EtSH adsorbed on bare α-quartz SiO2(0001), closed by siloxane bridges, adsorbed without dissociation, 0.70/nm²; HSE06-D3//r²SCAN+rVV10 (remark: not checked against measurements); adsorption energy (negative if bound) -0.37 eV